Computed values

PET-OMat-S (machine-learned potential) run on Pd7V5 [C2/m] finished: shear modulus (Hill average) = 74.08 GPa, Young's modulus (Hill average) = 194.5 GPa, Poisson's ratio (Hill average) = 0.313, longitudinal speed of sound in a polycrystal = 5.315 km/s, transverse speed of sound in a polycrystal = 2.774 km/s, elastic Debye temperature = 380.1 K
PET-OMat-S (machine-learned potential) run on Ni3Ti2Si4 [Cmce] finished: shear modulus (Hill average) = 76.85 GPa, Young's modulus (Hill average) = 201.3 GPa, Poisson's ratio (Hill average) = 0.310, longitudinal speed of sound in a polycrystal = 7.064 km/s, transverse speed of sound in a polycrystal = 3.709 km/s, elastic Debye temperature = 529.5 K
DFT (PBEsol) run on ZnBe2BaB2O6F2 [P-3] finished: shear modulus (Hill average) = 62.80 GPa, Young's modulus (Hill average) = 157.1 GPa, elastic constant C11 = 308.6 GPa, elastic constant C12 = 101.4 GPa
DFT (PBEsol) run on CrRbSe2 [R3m] finished: shear modulus (Hill average) = 28.25 GPa, Young's modulus (Hill average) = 71.04 GPa, elastic constant C11 = 87.03 GPa, elastic constant C12 = 31.11 GPa, elastic constant C13 = 27.87 GPa, elastic constant C33 = 91.53 GPa
EAM (force field) run on Mo6Ta2Ti [P-31m] finished: shear modulus (Hill average) = 97.64 GPa, Young's modulus (Hill average) = 255.7 GPa, elastic constant C11 = 358.1 GPa, elastic constant C12 = 155.9 GPa, elastic constant C13 = 153.6 GPa, elastic constant C33 = 368.2 GPa
PET-MAD-S 1.6 (machine-learned potential) run on Ra2TeH2 [I4/mmm] finished: shear modulus (Hill average) = 11.64 GPa, Young's modulus (Hill average) = 30.85 GPa, elastic constant C11 = 54.62 GPa, elastic constant C12 = 12.41 GPa, elastic constant C13 = 20.57 GPa, elastic constant C33 = 48.98 GPa
PET-OMAD-S (machine-learned potential) run on ordered CdS0.4Se0.4Te0.2 [Cm] finished: shear modulus (Hill average) = 15.50 GPa, Young's modulus (Hill average) = 42.25 GPa, Poisson's ratio (Hill average) = 0.363, longitudinal speed of sound in a polycrystal = 3.635 km/s, transverse speed of sound in a polycrystal = 1.686 km/s, elastic Debye temperature = 186.7 K
PET-MAD-S 1.6 (machine-learned potential) run on Ga3Na2KTe6 [C2/m] finished: shear modulus (Hill average) = 7.33 GPa, Young's modulus (Hill average) = 20.52 GPa, highest zone-centre vibration of the computed cell = 176.2 cm⁻¹, Poisson's ratio (Hill average) = 0.399, longitudinal speed of sound in a polycrystal = 2.929 km/s, transverse speed of sound in a polycrystal = 1.202 km/s
DFT-LDA run on ordered BiSbS0.5Te2.5 [Cm] finished: shear modulus (Hill average) = 23.91 GPa, Young's modulus (Hill average) = 59.56 GPa, Poisson's ratio (Hill average) = 0.245
PET-OMat-S+D3(BJ) (machine-learned potential) run on ordered MgGeSb0.5As1.5 [C2] finished: shear modulus (Hill average) = 22.54 GPa, Young's modulus (Hill average) = 59.10 GPa, highest zone-centre vibration of the computed cell = 298.8 cm⁻¹, energy of mixing from MgGeAs2 and MgGeSb2 in the I-42d structure = 8.329 meV/atom, Poisson's ratio (Hill average) = 0.311, longitudinal speed of sound in a polycrystal = 4.368 km/s
DFT (PBEsol) run on Ga2Al5Sb7 [R3m] finished: shear modulus (Hill average) = 29.66 GPa, Young's modulus (Hill average) = 75.04 GPa, elastic constant C11 = 97.87 GPa, elastic constant C12 = 33.60 GPa
EAM (force field) run on Al9TaTi2 [C2/m] finished: shear modulus (Hill average) = 20.36 GPa, Young's modulus (Hill average) = 56.19 GPa, Poisson's ratio (Hill average) = 0.380, longitudinal speed of sound in a polycrystal = 4.957 km/s, transverse speed of sound in a polycrystal = 2.179 km/s, elastic Debye temperature = 286.1 K